Calculated properties

| Formula | Symmetry | Case | Method | Result |
|---|---|---|---|---|
| RuV5Si2 | P-4m2, no. 115 | neutral missing vanadium atom (site 2 of 2), supercell of 32 atoms | HISS | density of states within about 0.4 eV of the Fermi level 0.398 states/eV per atom |
| TaW3S2Se6 | P-6m2 | - | optB88-vdW | density of states within about 0.4 eV of the Fermi level 0.179 states/eV per atom; shear modulus (Hill average) 30.27 GPa; Young's modulus (Hill average) 75.57 GPa; elastic constant C11 182.7 GPa; elastic constant C12 48.62 GPa; elastic constant C13 10.45 GPa |
| SnTiScN | P63mc, no. 186 | neutral missing Ti atom, supercell of 32 atoms | r²SCAN | density of states within about 0.4 eV of the Fermi level 0.409 states/eV per atom |
| GaInSc6 | P4/mmm, no. 123 | - | HISS | density of states within about 0.4 eV of the Fermi level 1.119 states/eV per atom |